Computed values

PBEsol on HSE06 geometries gives Ge on Al's site next to a vacancy of Al in wurtzite AlN [P63mc] (charge -1, spin 1/2, about Cs symmetry, nucleus: Al with 4 N at 1.87 to 1.93 Å, 1.87 Å from the atom with the most spin, mean of 2 alike) (remark: the isotropic part lacks core polarization) an isotropic ²⁷Al hyperfine coupling a of -20.5 MHz and an axial ²⁷Al hyperfine coupling b (A∥ = a + 2b) of 0.72 MHz.
r2SCAN on HSE06 geometries predicts that F$_\text{O}$–N$_\text{O}$ in theta-Al$_2$O$_3$ [C2/m] (charge +1, spin 1/2, on the O site with 3 Al at a mean 1.83 Å and the O site with 3 Al at a mean 1.79 Å, about C1 symmetry, nucleus: Al with 3 O at 1.75 to 1.79 Å and 1 N at 1.84 Å, 1.84 Å from the atom with the most spin) (remark: the isotropic part lacks core polarization) has an isotropic ²⁷Al hyperfine coupling a of -34.7 MHz and an axial ²⁷Al hyperfine coupling b (A∥ = a + 2b) of 0.65 MHz.